Within ωB97X-D3(BJ), the precursor complex in the gas-phase ligand metathesis of PtF6 with AlH3 giving PtHF5 and AlH2F (spin multiplicity 3) is found to have a Pt–F separation for the bond that undergoes scission in the reaction of 2.02 Å, a Mayer bond order of the Pt–F bond broken in the reaction of 0.40, an Al–H separation for the bond that undergoes scission in the reaction of 1.67 Å, a Mayer bond order of the Al–H bond broken in the reaction of 0.69, a platinum–hydrogen distance for the bond that the reaction forms of 3.94 Å and a Mayer bond order for the platinum–hydrogen bond established in the course of the reaction of 0.00.
the transition structure for formation of PtClF5 and AlCl2F via gas-phase ligand exchange of PtF6 with AlCl3 (triplet pathway) was studied in ωB97X-D3(BJ), where its interatomic distance R(Pt-F) of the cleaving bond equals 2.19 Å, its breaking-bond Pt-F MBO equals 0.26, its interatomic distance R(Al-Cl) of the cleaving bond equals 3.41 Å, its breaking-bond Al-Cl MBO equals 0.03, its forming Pt–Cl bond length equals 2.87 Å and its Mayer bond order between the bond-forming Pt and Cl atoms equals 0.38.
Within ωB97X-D3(BJ), the post-reaction complex for the gas-phase ligand metathesis PtF6 + BH3 → PtHF5 + BH2F (spin multiplicity 3) is found to have a Pt–F separation for the bond that undergoes scission in the reaction of 3.04 Å, a Mayer bond order of the Pt–F bond broken in the reaction of 0.02, a B–H separation for the bond that undergoes scission in the reaction of 3.99 Å, a Mayer bond order of the B–H bond broken in the reaction of 0.00, a platinum–hydrogen distance for the bond that the reaction forms of 1.51 Å and a Mayer bond order for the platinum–hydrogen bond established in the course of the reaction of 0.90.